First-principles data

- ordered In₀.₂₅Ga₀.₇₅Se, 2D slab: DFT-r2SCAN (remark: doubtful) electron affinity 3.95 eV
- Ca3CrN3 (Cmcm), (001) surface, 5.0 Å film: DFT-HSE06 calculated band gap 1.30 eV
- alpha-Ga₂O₃ (R-3c, No. 167), Bi at the Ga position, 1 out of 16: DFT-PBEsol substitution energy 3.54 eV
- (1 1 0)-oriented Sc₃RhGa₂ surface (P4/mmm, No. 123), film thickness 7.0 Å: r²SCAN+D3(BJ)-ATM surface energy 1.60 J/m²